formula & symmetry & method & lattice constant a [Å] & lattice constant c [Å] & density [g/cm³] & mean distance to the nearest neighbour [Å] & shortest distance from Sn to its first shell of neighbours [Å] & longest distance from Sn to its first shell of neighbours [Å] & lab value \\
\hline
NiAs-type SnCu & No. 194 & PBEsol & 4.122 & 4.972 & 8.272 & 2.586 & 2.685 & 2.685 & a = 4.198, c = 5.096 Å (NiAs type) \\